Crystal & Symmetry & System & Theory & Remark & Result \\
\hline
GaFeMn & I4mm, No. 107 & - & DFT-r2SCAN & doubtful: it relaxed to a cell whose proportions differ from the given one's by over 8% & lowest optical phonon at the zone centre (negative if imaginary) 138.3 cm⁻¹ \\
AlMoNbTi & P4mm, No. 99 & - & PET-OMat-S (machine-learned potential) & - & lowest optical phonon at the zone centre (negative if imaginary) 152.3 cm⁻¹ \\
CaC$_4$O$_4$ (110) surface & I4$_1$/amd, No. 141 & 4.9 Å slab & HISS & - & computed smallest direct gap 6.041 eV \\
SnTi$_4$C$_2$Se (11$\bar{2}$0) surface & P$\bar{6}$m2, No. 187 & 8.0 Å slab & vdW-DF3-opt2 & - & computed band gap 0.00 eV \\